First-principles data

NbVC (space group I-42d) by r²SCAN => average DOS within approximately ±0.4 eV of the Fermi level 0.641 states/eV per atom
orthorhombic TaTiB4 (space group Pmma), (2,2) superlattice by AM05+SOC => average DOS within approximately ±0.4 eV of the Fermi level 0.243 states/eV per atom
tetragonal NiSe (space group P42/mmc) by TM => average DOS within approximately ±0.4 eV of the Fermi level 0.743 states/eV per atom
tetragonal IrInO4 (space group I41md) by r2SCAN+D3(BJ)-ATM+SOC => average DOS within approximately ±0.4 eV of the Fermi level 0.468 states/eV per atom
trigonal GaAl5N3As3 (space group P3m1) by HSE => average DOS within approximately ±0.4 eV of the Fermi level 0.047 states/eV per atom
triclinic Nb2TiSnS8 (space group P-1) by HISS => average DOS within approximately ±0.4 eV of the Fermi level 0.309 states/eV per atom
Zr2Ti (space group I4/mmm) by HSE => average DOS within approximately ±0.4 eV of the Fermi level 1.330 states/eV per atom
YAgAl (space group P-6m2) by GGA-PBEsol => average DOS within approximately ±0.4 eV of the Fermi level 0.635 states/eV per atom, shear modulus (VRH average) 44.28 GPa, E_VRH 112.5 GPa, elastic tensor component C11 162.9 GPa, elastic tensor component C12 59.57 GPa, elastic tensor component C13 52.54 GPa
L10 MnPd, (001) in-plane biaxial strain of +0.5% by LDA => average DOS within approximately ±0.4 eV of the Fermi level 0.510 states/eV per atom, maximum local spin moment 3.608 μ_B [expt.: unstrained MnPd (CuAuI type, P4/mmm): ordered moment = 4.4 μB (for Mn, 298 K, neutron diffraction)]
tetragonal PtNi4 (space group I4/m) by LDA => average DOS within approximately ±0.4 eV of the Fermi level 1.599 states/eV per atom, spin polarization near the Fermi level -48.55 %, maximum local spin moment 0.627 μ_B
MgY2Al (space group Immm) by r²SCAN => average DOS within approximately ±0.4 eV of the Fermi level 0.566 states/eV per atom
monoclinic Y3ScCu4Si4 (space group C2/m) by GGA-PBEsol => average DOS within approximately ±0.4 eV of the Fermi level 0.443 states/eV per atom, shear modulus (VRH average) 64.30 GPa, E_VRH 160.3 GPa, maximum zone-centre phonon frequency ω_max of the modelled cell 356.9 cm⁻¹, VRH Poisson's ratio 0.246, polycrystalline longitudinal sound velocity 5.946 km/s
hexagonal ZrMoN2 (space group P-6) by GGA-PBEsol => average DOS within approximately ±0.4 eV of the Fermi level 0.201 states/eV per atom, shear modulus (VRH average) 153.4 GPa, E_VRH 389.6 GPa, elastic tensor component C11 465.5 GPa, elastic tensor component C12 205.0 GPa, elastic tensor component C13 154.0 GPa
trigonal CTiV (space group P-3m1), (2,2) superlattice by GGA-PBEsol => average DOS within approximately ±0.4 eV of the Fermi level 0.828 states/eV per atom, shear modulus (VRH average) 96.03 GPa, E_VRH 245.1 GPa, elastic tensor component C11 412.7 GPa, elastic tensor component C12 86.07 GPa, elastic tensor component C13 73.18 GPa
CaRuP (space group P4/nmm) by optB88-vdW => average DOS within approximately ±0.4 eV of the Fermi level 0.586 states/eV per atom
trigonal Sn2Hg4Se5Te (space group P3m1) by MS2 => average DOS within approximately ±0.4 eV of the Fermi level 0.175 states/eV per atom
α-NaFeO2 by GGA-PBEsol (remark: not the ground state) => average DOS within approximately ±0.4 eV of the Fermi level 0.625 states/eV per atom, spin polarization near the Fermi level -0.71 %, maximum local spin moment 3.868 μ_B [expt.: NaFeO2 (β, Pna21): ordered moment = 4.2 μB (for Fe, 290 K)]
orthorhombic LaTi2CoIr (space group Cmcm) by vdW-DF-cx => average DOS within approximately ±0.4 eV of the Fermi level 0.904 states/eV per atom
Y3AsS2 (space group P-3m1) by optPBE-vdW => average DOS within approximately ±0.4 eV of the Fermi level 0.393 states/eV per atom
hexagonal Sr2Ag6AlGa3 (space group P-6m2) by vdW-DF3-opt1 (remark: doubtful) => average DOS within approximately ±0.4 eV of the Fermi level 0.437 states/eV per atom
monoclinic SnPbGe10 (space group Cm) by WC => average DOS within approximately ±0.4 eV of the Fermi level 0.112 states/eV per atom
trigonal Ti5TaAl2C4 (space group P-3m1) by GGA-PBEsol => average DOS within approximately ±0.4 eV of the Fermi level 0.341 states/eV per atom, shear modulus (VRH average) 130.4 GPa, E_VRH 312.9 GPa, elastic tensor component C11 361.8 GPa, elastic tensor component C12 86.60 GPa, elastic tensor component C13 93.10 GPa
tetragonal NbVF6 (space group I4/mmm) by GGA-PBEsol => average DOS within approximately ±0.4 eV of the Fermi level 0.521 states/eV per atom, maximum local spin moment 1.983 μ_B
triclinic W4Mo (space group P-1) by HSE => average DOS within approximately ±0.4 eV of the Fermi level 0.354 states/eV per atom
tetragonal V2Ni5Pd (space group I4/mmm) by GGA-PBEsol => average DOS within approximately ±0.4 eV of the Fermi level 1.129 states/eV per atom, spin polarization near the Fermi level 57.66 %, shear modulus (VRH average) 101.0 GPa, E_VRH 263.9 GPa, maximum zone-centre phonon frequency ω_max of the modelled cell 293.7 cm⁻¹, maximum local spin moment 0.928 μ_B
Ge2Se (space group P21/m) by SOGGA11 => average DOS within approximately ±0.4 eV of the Fermi level 0.131 states/eV per atom
tetragonal Nb5VIn2 (space group I4/mmm) by r2SCAN-L => average DOS within approximately ±0.4 eV of the Fermi level 0.682 states/eV per atom, enthalpy of mixing ΔH_mix from the P4/mmm end members Nb3In and V3In 29.28 meV/atom
orthorhombic VNi2 (space group Cmcm), in the unit cell of NbNi2 by LDA (VWN) => average DOS within approximately ±0.4 eV of the Fermi level 0.994 states/eV per atom
Ca2AlF8 (space group C2/m) by GGA-PBEsol => average DOS within approximately ±0.4 eV of the Fermi level 1.066 states/eV per atom, shear modulus (VRH average) 26.93 GPa, E_VRH 71.88 GPa, VRH Poisson's ratio 0.335, polycrystalline longitudinal sound velocity 5.909 km/s, isotropic aggregate VS 2.945 km/s
monoclinic Ta2Nb4MoW5 (space group Cm) by TM => average DOS within approximately ±0.4 eV of the Fermi level 0.778 states/eV per atom
rock-salt YSe (space group Fm-3m) by HSE => average DOS within approximately ±0.4 eV of the Fermi level 0.436 states/eV per atom, maximum zone-centre phonon frequency ω_max of the modelled cell 211.1 cm⁻¹
V2MnOs2 (space group I4mm) by HSE => average DOS within approximately ±0.4 eV of the Fermi level 0.385 states/eV per atom, maximum zone-centre phonon frequency ω_max of the modelled cell 388.0 cm⁻¹